In2 S8 Zn5 (#119) was studied in mBJ, where its electron effective mass equals 0.28 m_e.

Within r2SCAN, K1 Na2 O4 P1 (#121) is found to have an electron effective mass of 0.50 m_e.

Within LDA, P1 S4 Sb1 Te2 (#1) (keeping the AsPTe2S4 lattice) is found to have an electron effective mass of 0.33 m_e.

An ultrathin sheet of Ge3 S4 Se1 Te1 was studied in rSCAN (remark: doubtful), where its electron effective mass equals 0.27 m_e.